DFT results

r2SCAN+rVV10 run on Tl4Tb3YS8 in R-3m finished: E_form = -1.7 eV atom⁻¹
r2SCAN+rVV10 run on C17H15NO in P-1, no. 2 finished: electron effective mass in a direction tilted 8 degrees from the a axis = 2.1 m0, electron effective mass in a direction tilted 15 degrees from the perpendicular to the ab plane = 7.2 m0, effective mass of electrons at an angle of 15° to the crystallographic b axis = 19 m0
r²SCAN run on Rb-Mg-Pb compound Rb2Mg5Pb3 in I4/mmm, no. 139 finished: electric field gradient V_zz at Rb = 0.53 ×10²¹ V/m², electric field gradient asymmetry η at the rubidium nucleus = 0.00, unsigned quadrupole coupling constant (QCC) of Rb = 1.70 MHz, highest pure quadrupole resonance frequency of rubidium = 0.850 MHz
r²SCAN run on vanadium cobalt boride (VCo2B4) in Immm, no. 71 finished: unsigned quadrupole coupling constant (QCC) of Co = 12.8 MHz, highest pure quadrupole resonance frequency of cobalt = 2.70 MHz
r²SCAN run on Sc5Ti in Cmmm finished: saturation magnetisation μ_0M_s = 0.17 T, spin polarization P at the Fermi energy = 19 %
r²SCAN run on palladium hafnium sulfide (PdHf3S6) in R-3, no. 148 finished: abs. cross section per particle volume (small sphere in water, 400–700 nm) = 13 μm²/μm³, abs. cross section per particle volume (small sphere in water, 700–1350 nm) = 6.2 μm²/μm³
r²SCAN run on La2RuRh4B4 in Fmmm finished: elastic modulus c11 = 375 GPa, elastic modulus c12 = 114 GPa, elastic modulus c13 = 104 GPa, elastic modulus c22 = 296 GPa, elastic modulus c23 = 133 GPa, elastic modulus c33 = 351 GPa
r²SCAN run on ordered V2W2.5Mo0.5 in P4/mmm, no. 123 finished: electric field gradient V_zz at Mo = 0.28 ×10²¹ V/m², electric field gradient asymmetry η at the molybdenum nucleus = 0.00, unsigned quadrupole coupling constant (QCC) of Mo = 0.148 MHz, highest pure quadrupole resonance frequency of molybdenum = 0.044 MHz